Task: estimate the r2SCAN+rVV10 result for the short-circuited WN/wz-Al<sub>0.86</sub>Sc<sub>0.14</sub>N/WN heterostructure (W-terminated electrodes, all layers (0001)-oriented) (8 cation planes thick, ordered alloy with zigzag chains of the rarer cation, NiAs-type WN strained to fit the film, abrupt single-domain model, at the interface that the polarization points away from) (remark: not checked against measurements).
Answer: number of contacts per unit area between film Sc and electrode W atoms 6.6 per nm², shortest Sc(film)–W(electrode) distance 2.90 Å and average Sc–W contact length (Sc in the film, W in the electrode) 3.16 Å